Simulation summary

pristine Cu(111), (cyclopentadienyl)tris(dimethylamido)hafnium adsorbed on a full inhibitor layer of butyl(dimethylamino)dimethylsilane (bound by SiMe2(nBu)(NMe2) → SiC8H20N* + ½ H2; 1.3 per nm²), less one molecule per cell,, 1.48 nm² periodic slab model / r2SCAN+rVV10 / closest H···Cu contact, H of the molecule to Cu of the surface 2.18 Å / height of the precursor's Hf relative to the undisturbed layer's topmost non-H atom 0.2 Å / net Bader charge of the adsorbed molecule -0.02 e